First-principles data

Crystal & Theory & Shortest Al–Ti bond length between adsorbate and surface [Å] & Minimum Al(ads)-Al(surf) bond distance [Å] & Shortest F–Al bond length between adsorbate and surface [Å] & Al–Cl bond length in the adsorbate [Å] & Al–F bond length in the adsorbate [Å] \\
\hline
AlClF surface species on an Al$_{3}$Ti(110) slab with aluminum termination & rev-vdW-DF2 & 2.62 & 2.78 & 1.92 & 2.14 & 1.84 \\